tetragonal Cd5SeTe4 (space group I-4m2) was studied in MACE-MPA-0 (machine-learned potential), where its G_VRH equals 11.95 GPa, its Hill-averaged Young's modulus equals 32.10 GPa, its single-crystal elastic constant C11 equals 54.14 GPa, its single-crystal elastic constant C12 equals 17.92 GPa, its single-crystal elastic constant C13 equals 29.51 GPa and its single-crystal elastic constant C33 equals 43.96 GPa. orthorhombic TiCo2NiAl2 (space group Amm2) was studied in PET-OMat-S (machine-learned potential), where its G_VRH equals 64.25 GPa, its Hill-averaged Young's modulus equals 169.8 GPa, its Poisson's ratio (Voigt–Reuss–Hill average) equals 0.321, its longitudinal acoustic velocity (polycrystalline average) equals 6.248 km s⁻¹, its transverse sound velocity vt of the polycrystalline aggregate equals 3.208 km s⁻¹ and its Debye temperature from elastic wave velocities equals 462.9 K. Within PET-OMat-S (machine-learned potential), monoclinic Co5Cu (space group P2/m) is found to have a G_VRH of 82.62 GPa, a Hill-averaged Young's modulus of 215.0 GPa, a Poisson's ratio (Voigt–Reuss–Hill average) of 0.301, a longitudinal acoustic velocity (polycrystalline average) of 5.678 km s⁻¹, a transverse sound velocity vt of the polycrystalline aggregate of 3.029 km s⁻¹ and a Debye temperature from elastic wave velocities of 452.9 K. Within PET-MAD-S 1.6 (machine-learned potential), Mg2CdZnS4 (space group Cm) is found to have a G_VRH of 22.16 GPa, a Hill-averaged Young's modulus of 59.50 GPa, a Poisson's ratio (Voigt–Reuss–Hill average) of 0.343, a longitudinal acoustic velocity (polycrystalline average) of 5.314 km s⁻¹, a transverse sound velocity vt of the polycrystalline aggregate of 2.600 km s⁻¹ and a Debye temperature from elastic wave velocities of 308.2 K. Within PET-OMat-S (machine-learned potential), monoclinic CaNi5Se6 (space group C2/m) is found to have a G_VRH of 23.99 GPa, a Hill-averaged Young's modulus of 64.75 GPa, a Poisson's ratio (Voigt–Reuss–Hill average) of 0.349, a longitudinal acoustic velocity (polycrystalline average) of 4.024 km s⁻¹, a transverse sound velocity vt of the polycrystalline aggregate of 1.937 km s⁻¹ and a Debye temperature from elastic wave velocities of 249.8 K. Within PET-OMat-S (machine-learned potential), hexagonal Mg2CoAl (space group P63/mmc) (lattice parameters set to Mg2PtAl values) is found to have a G_VRH of 28.70 GPa, a Hill-averaged Young's modulus of 73.21 GPa, a single-crystal elastic constant C11 of 96.18 GPa, a single-crystal elastic constant C12 of 48.87 GPa, a single-crystal elastic constant C13 of 34.07 GPa and a single-crystal elastic constant C33 of 72.37 GPa. rhombohedral CoSnF6 (space group R-3) was studied in DFT-PBEsol, where its G_VRH equals 25.34 GPa, its Hill-averaged Young's modulus equals 56.34 GPa, its single-crystal elastic constant C11 equals 49.16 GPa, its single-crystal elastic constant C12 equals -8.38 GPa, its single-crystal elastic constant C13 equals 24.17 GPa and its single-crystal elastic constant C33 equals 76.21 GPa. BaCa3O12 (space group C2) was studied in SevenNet-l3i5 (machine-learned potential), where its G_VRH equals 21.30 GPa, its Hill-averaged Young's modulus equals 57.38 GPa, its Poisson's ratio (Voigt–Reuss–Hill average) equals 0.347, its longitudinal acoustic velocity (polycrystalline average) equals 5.254 km s⁻¹, its transverse sound velocity vt of the polycrystalline aggregate equals 2.545 km s⁻¹ and its Debye temperature from elastic wave velocities equals 351.7 K. Within MACE-MPA-0 (machine-learned potential), rhombohedral Mg4PdCu2 (space group R-3m) is found to have a G_VRH of 27.56 GPa, a Hill-averaged Young's modulus of 70.67 GPa, a single-crystal elastic constant C11 of 95.38 GPa, a single-crystal elastic constant C12 of 47.32 GPa, a single-crystal elastic constant C13 of 28.30 GPa and a single-crystal elastic constant C33 of 90.67 GPa. monoclinic Ag3Al5 (space group Cm) was studied in EAM (force field), where its G_VRH equals 29.31 GPa, its Hill-averaged Young's modulus equals 80.03 GPa, its Poisson's ratio (Voigt–Reuss–Hill average) equals 0.365, its longitudinal acoustic velocity (polycrystalline average) equals 4.917 km s⁻¹, its transverse sound velocity vt of the polycrystalline aggregate equals 2.266 km s⁻¹ and its Debye temperature from elastic wave velocities equals 297.5 K. tetragonal RbKZrCl6 (space group I-4) was studied in DFT-r2SCAN, where its G_VRH equals 4.99 GPa, its Hill-averaged Young's modulus equals 13.23 GPa, its single-crystal elastic constant C11 equals 22.79 GPa, its single-crystal elastic constant C12 equals 5.91 GPa and its single-crystal elastic constant C13 equals 9.37 GPa. Within SevenNet-0 (machine-learned potential), Mn2CoPd9 (space group I4/mmm) (I4/mmm order with 67% unlike pairs) is found to have a G_VRH of 40.44 GPa, a Hill-averaged Young's modulus of 108.9 GPa, a maximum zone-centre vibrational frequency of the computational cell of 199.8 cm⁻¹, an energy difference ΔE with respect to the P4/mmm ordered configuration of -5.974 meV/atom, a Poisson's ratio (Voigt–Reuss–Hill average) of 0.346 and a longitudinal acoustic velocity (polycrystalline average) of 4.074 km s⁻¹. In2Ga2N3As (space group R3m) was studied in PET-OMAD-S (machine-learned potential), where its G_VRH equals 39.45 GPa, its Hill-averaged Young's modulus equals 105.9 GPa, its single-crystal elastic constant C11 equals 164.9 GPa, its single-crystal elastic constant C12 equals 92.69 GPa, its single-crystal elastic constant C13 equals 69.22 GPa and its single-crystal elastic constant C33 equals 214.7 GPa. Within PET-MAD-S 1.6 (machine-learned potential), Ta5Pd2 (space group I4/mmm) is found to have a G_VRH of 48.63 GPa, a Hill-averaged Young's modulus of 132.6 GPa, a single-crystal elastic constant C11 of 191.3 GPa, a single-crystal elastic constant C12 of 163.3 GPa, a single-crystal elastic constant C13 of 132.7 GPa and a single-crystal elastic constant C33 of 212.8 GPa. tetragonal In3Ga2P4As (space group I-4m2) was studied in PET-OMAD-S+D3(BJ) (machine-learned potential), where its G_VRH equals 32.58 GPa, its Hill-averaged Young's modulus equals 85.01 GPa, its single-crystal elastic constant C11 equals 124.9 GPa, its single-crystal elastic constant C12 equals 34.18 GPa, its single-crystal elastic constant C13 equals 57.75 GPa and its single-crystal elastic constant C33 equals 103.5 GPa. orthorhombic Ir5Si3 (space group Cmmm) was studied in PET-OMat-S (machine-learned potential), where its G_VRH equals 121.5 GPa, its Hill-averaged Young's modulus equals 316.9 GPa, its Poisson's ratio (Voigt–Reuss–Hill average) equals 0.304, its longitudinal acoustic velocity (polycrystalline average) equals 5.221 km s⁻¹, its transverse sound velocity vt of the polycrystalline aggregate equals 2.773 km s⁻¹ and its Debye temperature from elastic wave velocities equals 385.3 K.